First-principles data

formula & system & functional & remark & trapping energy [eV] \\
\hline
triclinic CaGe$_2$O$_5$ & self-trapped electron polaron & r2SCAN & no self-trapped carrier was found & 0.00 \\
alpha-Tb$_2$S$_3$ & self-trapped hole (STH) & r2SCAN & no self-trapped carrier was found & 0.00 \\